## Fe2CoNiAl4 (P4/mmm)
PET-OMat-S (machine-learned potential) results
excess enthalpy over a mechanical mixture of Fm-3m FeNiAl2 and Fm-3m FeCoAl2: -14.06 meV/atom